DFT results

Compound, Symmetry, Functional, Volume [Å³ per atom]
FeNiN, P4/mmm, DFT-PBEsol, 9